Simulation summary

When Y3Co2Ge4 in C2/m is calculated with r2SCAN, the root-mean-square displacement of yttrium atoms along a at 298 K is 0.077 Å, the r.m.s. amplitude of vibration of yttrium parallel to the b axis at 298 K is 0.079 Å, the rms vibrational amplitude of yttrium in the c direction at 298 K is 0.073 Å, the root-mean-square displacement of cobalt atoms along a at 298 K is 0.083 Å, the r.m.s. amplitude of vibration of cobalt parallel to the b axis at 298 K is 0.072 Å and the rms vibrational amplitude of cobalt in the c direction at 298 K is 0.079 Å.
When hole-type charge carriers in BaSi6N8 in #44 is calculated with HSE06 + SOC, the thermopower at 600 K for a doping level of 1e+18 cm⁻³ is 752 μV/K, the thermopower at 600 K for a doping level of 1e+19 cm⁻³ is 553 μV/K, the thermopower at 600 K for a doping level of 1e+20 cm⁻³ is 356 μV/K and the thermopower at 600 K for a doping level of 1e+21 cm⁻³ is 166 μV/K.